Computed values

DFT-HSE06 gives a Ba_Hf-Liᵢ pair in monoclinic HfO₂ (P2₁/c) (charge 0, spin 1/2, about C1 symmetry, nucleus: Hf with 7 O at 2.02 to 2.22 Å, 2.17 Å from the atom with the most spin) (remark: this charge is never the stable one; the isotropic part lacks core polarization) a ¹⁷⁷Hf Fermi contact hyperfine interaction of -10.9 MHz and an axial part (A∥ − A_iso)/2 of the ¹⁷⁷Hf hyperfine tensor of -0.59 MHz.